First-principles data

## FePt2 (I4/mmm)
r2SCAN meta-GGA results
volume expansion upon N insertion: 37.1 %
average binding energy per N atom in the voids: -1.03 eV
ΔE vs. competing phases (N-filled host): 422 meV per atom
magnitude of the volume change per added N atom: 8 Å^3